Computed values

Within r²SCAN+rVV10, AlCl3 on hydroxylated α-Al2O3(0001) with 15.3 bridging OH per nm² (molecular adsorbate, areal density 0.73 nm⁻²) (remark: not checked against measurements) is found to have an adsorption energy E_ads, with ½ E(Al2Cl6) as the adsorbate reference of -1.85 eV.